hexagonal WC (P-6m2, No. 187), vacancy-mediated Sn diffusion, on the C sublattice, in a pair with one C vacancy by PBEsol on r2SCAN geometries (remark: the same calculation in r2SCAN missed its lab check; an upper bound) → E_a for diffusion at constant c_v 3.29 eV
Sn-doped GaSb (F-43m, 5.5×10²⁰ cm⁻³, 3.12% of Ga sites substituted), regular array of uncharged dopant atoms, r2SCAN+rVV10-optimized cell of the undoped host, spin-orbit effects omitted by DFT (r2SCAN) (remark: not checked against measurements) → folding-corrected band slope dE/dk at the Fermi surface relative to the undoped band's 0.99, spectral weight retained by the unfolded band at E_F 91 %, proportion of the band's wavefunction weight on Sn sites at E = E_F 4.9 %, replaced-atom character of the undoped band at the Fermi surface 1.5 %
monoclinic Ga2O3, F_O-Mg_Ga associate, charge +1, spin 1/2, on the O site with 3 Ga at a mean 1.91 Å and the Ga site with 6 O at a mean 2.00 Å, about C1 symmetry, nucleus: Ga with 4 O at 1.80 to 1.92 Å, 1.92 Å from the atom with the most spin by r2SCAN on HSE06 geometries (remark: the isotropic part lacks core polarization; in a test radical the isotropic part was over 25% off the all-electron value) → isotropic hf interaction constant a of ⁶⁹Ga -76.7 MHz, Ga-69 dipolar hyperfine constant A_dip (A∥ = A_iso + 2A_dip) 2.00 MHz
a-In–Ga–Zn–O with cation ratio In:Ga:Zn = 1:4:1, Ga atom (bonded to 5 O; 3.86 Å from the defect) at an O vacancy holding one H (charge -1; as H on metal; the missing O was bonded to 1 In, 2 Ga and 1 Zn; nearest metals Zn at 2.1 Å, In at 2.2 Å, Ga at 2.2 Å, Ga at 2.8 Å and Zn at 3.1 Å) by DFT (r2SCAN) (remark: not checked against measurements; a learned potential made the glass; it may ionize in a larger cell; metals trap two of the electrons, and in HSE06 such forms are almost never as stable as charge +1; without the cell's charged background, about 0.2 eV higher per unit of positive charge; with the core hole its sign may differ) → initial-state Ga 1s core-level shift (CLS) from the mean Ga binding energy in the defect-free film 0.23 eV, initial-state Ga 1s core-level binding energy shift relative to the same atom in the defect-free structure 0.21 eV
SiO2/Si(001) interface with a nearby oxygen vacancy, 5.9 Å into the amorphous SiO2 from interface 1, total charge 0, reaction: Si-Si + a free H atom → Si• + H-Si, or a bridge of H by RPBE + transition-state theory with a kT/h prefactor (remark: one path at one site in one model; more than one step, with one saddle converged; r2SCAN's zero-point terms may not suit the hybrids; not checked against measurements) → log10(k_reverse [s⁻¹]) at 125 °C, incl. ZPE 1.9, log10(k_reverse [s⁻¹]) at 400 °C, incl. ZPE 6.6
Si(OH)F-Si + NH2O⁻ reaction in water (Si–Si cleavage, (100)-like edge of the H-capped Si10 cage), 3 additional explicit H₂O, etchant at 1 mol L⁻¹, associative reaction path by ωB97M-V/C-PCM//B3LYP-D4 (remark: this method missed its lab check) → free energy of activation ΔG_act (25 °C, max. rise from reactants or any prior minimum) 27.9 kJ mol⁻¹, log10 k (Eyring, per bond, k in s⁻¹, 25 °C, 1 M etchant) 7.9
wurtzite AlN (P63mc), Sc on Al's site next to Si on Al's site, charge 0, spin 1/2, about C1 symmetry, nucleus: Al with 4 N at 1.87 to 1.90 Å, 5.29 Å from the atom with the most spin by DD-PBE0 on HSE06 geometries (remark: the isotropic part lacks core polarization) → a_iso(²⁷Al) 25.6 MHz, ²⁷Al anisotropic hyperfine constant b (A∥ = a + 2b) 0.88 MHz
protonolysis reaction Al(CH3)2(OH)(g) + H2O(g) → Al(CH3)(OH)2(g) + CH4(g) by ωB97X-D3(BJ) → reacting Al-C bond length in reactant 1 1.94 Å, Mayer bond order (MBO) of the reactive Al–C bond in the first reactant 1.08, Al partial charge in the first reactant (Hirshfeld scheme) 0.62 e, reacting H-O bond distance in reactant 2 0.96 Å, Mayer bond order of the second reactant's reacting hydrogen–oxygen bond 1.00
gas-phase dissociative electron attachment e⁻ + TeCl(OSiMe3) → Te(OSiMe3)⁻ + Cl by CCSD(T)//ωB97X-D3(BJ) (remark: not checked against measurements) → 0 K thermochemical threshold energy 0.63 eV
MgAl2O4 spinel, Ar_i by G₀W₀@r2SCAN + r2SCAN relaxation energies (remark: not converged with the cell's size; a lower state may be missing; the carriers may be the host's own; the host's gap may be too narrow; the carriers probably lie mostly on the host's atoms; not checked against measurements) → donor level (+/0) above E_v 3.30 eV
cubic Y2O3 (Ia-3, No. 206), Ir_Y, lattice site of multiplicity 8 and Wyckoff letter a, bonded to 6 O, bond lengths averaging 2.28 Å by DD-RSH-CAM (remark: this charge state isn't settled) → d_NN(Ir–O) at q = -4 2.05 Å, displacement of Ir from the lattice site in charge state -4 1.43 Å
Si dangling bond with three O back-bonds and added CH3 near the SiO2 interface on the polar faces of 4H-SiC, 4.6 Å into the amorphous SiO2 from interface 1, the Si face (0001) of 4H-SiC against SiO2 by DFT (r2SCAN) (remark: one site in one model; the site was built around H, so may be tight; a lower structure may be missing; not checked against measurements) → passivation reaction energy (negative if exothermic) exchanging atoms with graphite and H2 molecules (Fermi level at mid-gap of 4H-SiC) -2.60 eV, passivation reaction energy (negative if exothermic) from CH4, releasing 1/2 H2, Fermi level at mid-gap of 4H-SiC -1.36 eV
a Ga vacancy near the interface of SiO2 on the polar faces of Al0.25Ga0.75N, 5.8 Å into the Al0.25Ga0.75N from interface 1, the metal face, (0001), of Al0.25Ga0.75N against SiO2, at a site bonded to 4 N by DFT (r2SCAN) (remark: one site in one model; one charge is only metastable; the defect moves or rebonds away from this site; a broken-symmetry spin state; the same calculation in HSE06 missed its lab check) → thermodynamic charge transition level ε(+2/+1) referenced to the Al0.25Ga0.75N valence band maximum -0.22 eV
GaSb (F-43m) with S on 1.56% of the Sb sites (2.7×10²⁰ cm⁻³), periodic array of neutral dopants, at the undoped r2SCAN+rVV10 lattice, no spin-orbit coupling by LAK on r2SCAN geometries (remark: the same calculation in HSE06 missed its lab check) → band-filling shift of the absorption edge for as many electrons in the rigid bands of the dopant-free host 0.387 eV, Drude effective mass of the dopant-free host with as many conduction electrons, modelled with rigid bands 0.162 mₑ, unscreened Drude plasma frequency of the pure host with equivalent rigid-band electron doping 1.53 eV
ordered In0.5Ga0.5As, In PKA, CuAu-type ordered zincblende, As_4 first-neighbour shell, 144 atoms, T = 0 K, direction [-0.52 -0.3 1] at 24° to the closest bond, passing 1.1 Å from the As atom 2.4 Å ahead, one MD run with a 17.2 eV recoil by r2SCAN molecular dynamics → ΔE_pot at 7.21 fs (relative to the pristine crystal) 0.84 eV, ΔE_pot at 11.55 fs (relative to the pristine crystal) 2.35 eV, ΔE_pot at 16.17 fs (relative to the pristine crystal) 4.59 eV, ΔE_pot at 24.32 fs (relative to the pristine crystal) 5.99 eV, ΔE_pot at 33.14 fs (relative to the pristine crystal) 3.87 eV, ΔE_pot at 50.62 fs (relative to the pristine crystal) 4.77 eV
rutile SnO2, In_Sn-In_Sn associate, charge 0, spin 1, about Cs symmetry, nucleus: Sn with 6 O at 2.01 to 2.16 Å, 5.13 Å from the atom with the most spin by hybrid DFT (HSE06) (remark: the isotropic part lacks core polarization) → smallest-magnitude principal value of the ¹¹⁹Sn hyperfine tensor 56.6 MHz, intermediate-magnitude principal value of the ¹¹⁹Sn hyperfine tensor 60.2 MHz, tin-119 hyperfine tensor eigenvalue with the largest absolute value 67.2 MHz